Calculations on hexagonal Zn2BeSTe2 [P63mc] with PBEsol+D3(BJ) yield a hole conductivity effective mass (directional harmonic mean) of 0.282 m0, a modulus of rigidity (Hill average) of 30.23 GPa, a Hill Young's modulus EH of 78.54 GPa, a C11 of 106.5 GPa and a C12 of 43.74 GPa.
With PBEsol, we obtain for orthorhombic Ag2GeS2Se [Cmc21] (remark: doubtful: the gap is so narrow that the bands may be inverted) a hole conductivity effective mass (directional harmonic mean) of 0.723 m0.
Calculations on monoclinic ordered AcLuTe1.5S1.5 [Cm] with r²SCAN+D3(BJ)-ATM yield a hole conductivity effective mass (directional harmonic mean) of 0.508 m0 and an excess enthalpy over a mechanical mixture of Cmcm AcLuS3 and Cmcm AcLuTe3 of 46.21 meV atom⁻¹.
Calculations on rhombohedral Bi2SrS4 [R-3m] with LDA yield a hole conductivity effective mass (directional harmonic mean) of 0.388 m0.
With r²SCAN+D3(BJ)-ATM, we obtain for triclinic ordered Mg0.6Zn0.4S0.8Te0.2 [P1] a hole conductivity effective mass (directional harmonic mean) of 0.674 m0.
Calculations on hexagonal AlCsSi [P-6m2] with rSCAN yield a hole conductivity effective mass (directional harmonic mean) of 0.561 m0.
With r²SCAN, we obtain for tetragonal ordered NaAl0.5Ga0.5Te2 [I-42m] a hole conductivity effective mass (directional harmonic mean) of 0.513 m0.
With SCAN+rVV10, we obtain for rhombohedral AuCs4RbP2 [R-3m] a hole conductivity effective mass (directional harmonic mean) of 0.803 m0.
Calculations on VPtGa [F-43m] with vdW-DF3-opt1 (remark: doubtful: the gap is so narrow that the bands may be inverted) yield a hole conductivity effective mass (directional harmonic mean) of 0.327 m0.
Calculations on half-Heusler PtHfGe with optB88-vdW yield a hole conductivity effective mass (directional harmonic mean) of 0.283 m0, a modulus of rigidity (Hill average) of 61.91 GPa, a Hill Young's modulus EH of 163.1 GPa, a C11 of 208.5 GPa and a C12 of 119.0 GPa.
With r²SCAN, we obtain for rhombohedral GaIn2Sc4N7 [R3m] a hole conductivity effective mass (directional harmonic mean) of 0.478 m0.
With PBEsol, we obtain for monoclinic Hg2PbTeSSe [P21] a hole conductivity effective mass (directional harmonic mean) of 1.108 m0, a modulus of rigidity (Hill average) of 8.43 GPa, a Hill Young's modulus EH of 22.82 GPa, a Voigt-Reuss-Hill Poisson ratio ν_VRH of 0.353 and a longitudinal wave velocity of the polycrystalline aggregate of 2.202 km/s.
With PBEsol, we obtain for YIn2ScO6 [P1] (remark: doubtful) a hole conductivity effective mass (directional harmonic mean) of 3.261 m0.
Calculations on NaCdP [P4/nmm] with r²SCAN yield a hole conductivity effective mass (directional harmonic mean) of 0.234 m0.
With r²SCAN+rVV10, we obtain for monoclinic ordered In2Si1.5Ge0.5O7 [Pm] (remark: doubtful) a hole conductivity effective mass (directional harmonic mean) of 4.112 m0.
Calculations on trigonal InSnPSe [P3m1] with r²SCAN+D3(BJ) yield a hole conductivity effective mass (directional harmonic mean) of 0.157 m0.
With PBEsol, we obtain for rhombohedral AlScBi2O6 [R3] (remark: doubtful) a hole conductivity effective mass (directional harmonic mean) of 1.953 m0.
With MS1, we obtain for Li2HOCl [P4mm] a hole conductivity effective mass (directional harmonic mean) of 1.424 m0.
Calculations on orthorhombic Hg2BeTe3 [Cmc21] with PBEsol yield a hole conductivity effective mass (directional harmonic mean) of 0.119 m0.
With r²SCAN, we obtain for trigonal Au2AgLi3At6 [P31m] a hole conductivity effective mass (directional harmonic mean) of 0.255 m0 and an excess enthalpy over a mechanical mixture of P3m1 LiAgAt2 and P3m1 LiAuAt2 of 2.471 meV atom⁻¹.
With PBEsol, we obtain for hexagonal LaTeF [P63/mmc] a hole conductivity effective mass (directional harmonic mean) of 0.363 m0, a modulus of rigidity (Hill average) of 41.44 GPa, a Hill Young's modulus EH of 105.2 GPa, a C11 of 138.6 GPa and a C12 of 65.02 GPa.
With r²SCAN, we obtain for orthorhombic ordered InP0.8Sb0.2 [Imm2] a hole conductivity effective mass (directional harmonic mean) of 0.307 m0.
Calculations on tetragonal ordered AgIn0.5Ga0.5Se2 [I-42m] with TASK yield a hole conductivity effective mass (directional harmonic mean) of 0.299 m0.
With TASK, we obtain for tetragonal Ba4PBiO [I4mm] a hole conductivity effective mass (directional harmonic mean) of 0.434 m0.